Compound & Symmetry & System & Method & Remark & Result \\
\hline
HZO & Pc & C_O–Sr_Hf, polar orthorhombic phase, Hf and Zr in alternate (001) planes, charge -1, spin 1/2, on the O site with 2 Hf and 1 Zr at a mean 2.11 Å, about C1 symmetry, nucleus: O with 2 Hf at 2.16 to 2.46 Å and 2 Zr at 2.18 to 2.19 Å, 2.65 Å from the atom with the most spin & hybrid DFT (HSE06) & - & local p-channel spin population (PAW-sphere projection) 0.020 electrons \\
aqueous [MoO(C4H4O6)(OH)(H2O)2] complex & - & distorted octahedral, doublet, ligand bound by 1 alcohol O and 1 carboxyl O, protonated at alcohol O and carboxyl O; ligand, in any protonation state: L-tartrate & ωB97M-V/SMD//B3LYP-D4 with no outer waters & - & IAO charge on Mo 1.79 e; total IAO partial charge on L-tartrate -1.04 e; partial charge on the hydroxide ligand from intrinsic atomic orbital analysis -0.47 e; mean net charge per inner-sphere water molecule in the intrinsic atomic orbital basis 0.14 e; intrinsic atomic orbital (IAO) partial charge of the oxo ligand -0.55 e; most positive H atomic charge (IAO) 0.450 e \\
(0001)-cut slab of B4 (wurtzite, P63mc) ZnO with 7 cationic layers and vacuum on both sides & - & 2×2 cell, with 2 × (OH⁻ added on the positive face and H⁺ added on the negative face), doped with 1 Ga for Zn and 1 N for O per 36 Å² cell, dopants in the outermost cation layer at the polarization's positive face & r2SCAN+rVV10 & not checked against measurements; sensitive to the arrangement of H & doping-induced change in the vacuum level difference (positive polar surface minus negative polar surface) 1.07 eV \\
reaction Mo(CH2CHCH2)Cp(CO)2* → MoCp(CO)2* + CH2CHCH2* on Mo(321) precovered with 10.8 NH per nm² & - & 1.67 nm² cell & harmonic transition-state theory on rev-vdW-DF2 & this method missed its lab check on clean surfaces' barriers; an adsorbed state may be short-lived; it may split as it lands; only an estimate, as no saddle converged; may be too fast, as any rise to the separated fragments isn't counted & log10(k_f/s⁻¹) at 200 °C -0.6; log10(k_f/s⁻¹) at 300 °C 1.6; log10(k_f/s⁻¹) at 400 °C 3.1 \\